Crystal; Case; Method; Remark; Highest occupied level of the slab's upper half (relative to vacuum) [eV]; Lowest unoccupied level of the slab's upper half (relative to vacuum) [eV]
initially bare Ge(100), with buckled dimers (p(2×2)), after adsorbing 1.6 S per nm²; 1.28 nm² cell; r²SCAN+rVV10; "a rebuilt layer, which a real surface needn't reach; this method missed its lab check on level shifts"; -5.16; -4.53
Cl-substituted rutile GeO2(110) (initially bare, 2.8 O/nm² replaced, 2 Cl per O); 1.07 nm² slab cell; r²SCAN+rVV10; sensitive to the slab's thickness; -8.02; -5.24
Cl/Si(111), coverage 3.9 Cl nm⁻², adsorbed on the clean 2×2 adatom/rest-atom reconstruction; 1.53 nm² slab cell; HSE06//r²SCAN+rVV10; r2SCAN+rVV10 missed its lab check on level shifts; -5.93; -4.57
clean (001) surface of anatase TiO2 with 5.5 O nm⁻² exchanged for Br at a ratio of 2 Br per O; 1.28 nm² slab cell; r²SCAN+rVV10; "a rebuilt layer, which a real surface needn't reach; the starting surface has a lower form"; -7.43; -6.00